| Formula | Case | Theory | Remark | Distance from the projectile to its nearest atom (at 0.8 fs) [Å] | Distance from the projectile to its nearest atom (at 5 fs) [Å] | Distance from the projectile to its nearest atom (at 9.2 fs) [Å] | Distance from the projectile to its nearest atom (at 13.4 fs) [Å] | Distance from the projectile to its nearest atom (at 17.6 fs) [Å] | Distance from the projectile to its nearest atom (at 21.8 fs) [Å] |
|---|---|---|---|---|---|---|---|---|---|
| (101) face of α-cristobalite SiO2, hydroxylated with 4.9 single silanols per nm², then loaded with 2.5 HCl per nm² | one impact of a neutral 50 eV Ar atom, incident along the normal, on a line that passes 1.64 Å from O 0.3 Å below the top and 1.97 Å from H at the top, slab at 0 K, depths below the host's highest atom, negative above it | r²SCAN molecular dynamics | one trajectory, not a mean | 3.30 | 2.98 | 2.79 | 2.74 | 2.37 | 2.00 |